Computed values

[r²SCAN+U, with Yb³⁺ and U = 5 eV] monoclinic YbCO in C2/m, U: 5, valence: 3: position of the highest filled 4f level by r2SCAN+U = -3.4 eV, position of the lowest empty 4f level by r2SCAN+U = 2.6 eV
[r²SCAN+U, with Eu³⁺ and U = 5 eV] A-type Eu2O3 in P-3m1, U: 5, valence: 3: position of the highest filled 4f level by r2SCAN+U = -3.7 eV, position of the lowest empty 4f level by r2SCAN+U = 2.1 eV
[r²SCAN+U, with Gd³⁺ and U = 5 eV] orthorhombic Gd2CuO4 in Cmce, U: 5, valence: 3: position of the highest filled 4f level by r2SCAN+U = -5.2 eV, position of the lowest empty 4f level by r2SCAN+U = 6.7 eV
[r²SCAN+U, with Gd³⁺ and U = 5 eV] tetragonal GdAg2 in I4/mmm, U: 5, valence: 3: position of the highest filled 4f level by r2SCAN+U = -8.4 eV, position of the lowest empty 4f level by r2SCAN+U = 3.4 eV
[r²SCAN+U, with Yb³⁺ and U = 5 eV] Yb2Si2O7 in C2/m, U: 5, valence: 3: position of the highest filled 4f level by r2SCAN+U = -2.7 eV, position of the lowest empty 4f level by r2SCAN+U = 3.3 eV
[r²SCAN+U, with Eu³⁺ and U = 5 eV] rhombohedral Ba2EuSbO6 in R-3, U: 5, valence: 3: position of the highest filled 4f level by r2SCAN+U = -3.1 eV, position of the lowest empty 4f level by r2SCAN+U = 2.6 eV
[r²SCAN+U, with Eu³⁺ and U = 5 eV] rhombohedral EuAl(BO3)2 in R-3, U: 5, valence: 3: position of the highest filled 4f level by r2SCAN+U = -3.9 eV, position of the lowest empty 4f level by r2SCAN+U = 1.9 eV
[r²SCAN+U, with Eu³⁺ and U = 5 eV] Eu2HBO5 in P1, U: 5, valence: 3: position of the highest filled 4f level by r2SCAN+U = -3.4 eV, position of the lowest empty 4f level by r2SCAN+U = 2.4 eV
[r²SCAN+U, with Yb²⁺ and U = 5 eV] YbLu2Te4 in C2/m, U: 5, valence: 2: position of the highest filled 4f level by r2SCAN+U = -0.5 eV
[r²SCAN+U, with Eu³⁺ and U = 5 eV] orthorhombic EuScO3 in Pnma, U: 5, valence: 3: position of the highest filled 4f level by r2SCAN+U = -3.8 eV, position of the lowest empty 4f level by r2SCAN+U = 2.0 eV
[r²SCAN+U, with Gd³⁺ and U = 5 eV] rhombohedral Gd(NH2)3 in R-3c, U: 5, valence: 3: position of the highest filled 4f level by r2SCAN+U = -5.6 eV, position of the lowest empty 4f level by r2SCAN+U = 6.2 eV
[r²SCAN+U, with Eu³⁺ and U = 5 eV] EuBO3 in Pnma, U: 5, valence: 3: position of the highest filled 4f level by r2SCAN+U = -4.1 eV, position of the lowest empty 4f level by r2SCAN+U = 1.5 eV